Simulation summary

polar o-phase (Pca21) ZrO$_{2}$ (011) film with 8 layers of metal ions and vacuum on both sides, polar axis: c, adsorbed HF: 3 per face, cell area: 38 Å² by r2SCAN+rVV10 (remark: not checked against measurements) -> mean distance from OH to its 3 neighboring cations at the surface with positive polarization charge 2.29 Å, mean Bader charge on OH bonded to 3 cations at the positive polar face -0.68 e, mean bond distance to the cation for 1-coordinate H$_{2}$O on the positively polarised face 2.21 Å, mean atoms-in-molecules (AIM) charge of H$_{2}$O linked to 1 cation on the positively poled face 0.05 e
unsupported (110) nanosheet comprising 8 cationic layers of m-Hf$_{0.5}$Zr$_{0.5}$O$_{2}$ (P21/c), Hf and Zr on alternating planes, each surface covered with 4 H$_{2}$O per 38 Å² cell by r2SCAN+rVV10 (remark: not checked against measurements; some molecules are loosely bound and turn easily; sensitive to the arrangement of H) -> mean bond length of OH with 3 nearest-neighbour cations at the face of lower vacuum energy 2.25 Å, ⟨q$_{Bader}$⟩ for OH coordinated by 3 cations on the lower-E$_{vac}$ surface -0.70 e, mean Bader charge of H2O bound to no cations (at the face with the lower vacuum level) 0.00 e, mean bond distance of H$_{2}$O attached to 1 cation on the side with the lower vacuum level 2.20 Å, average Bader charge of H$_{2}$O bonded to 1 cation on the surface with the lower vacuum level -0.01 e
a free-standing (110) film of 8 cation layers cut from polar orthorhombic (Pca21) HfO2, polar axis c, with 5 H2O taken up on each face per 36 Å² cell by r2SCAN+rVV10 (remark: not checked against measurements; some molecules are loosely bound and turn easily; sensitive to the arrangement of H) -> mean bond length of OH with 3 nearest-neighbour cations at the face of lower vacuum energy 2.23 Å, ⟨q$_{Bader}$⟩ for OH coordinated by 3 cations on the lower-E$_{vac}$ surface -0.68 e, mean Bader charge of H2O bound to no cations (at the face with the lower vacuum level) -0.01 e, mean bond distance of H$_{2}$O attached to 1 cation on the side with the lower vacuum level 2.19 Å, average Bader charge of H$_{2}$O bonded to 1 cation on the surface with the lower vacuum level -0.01 e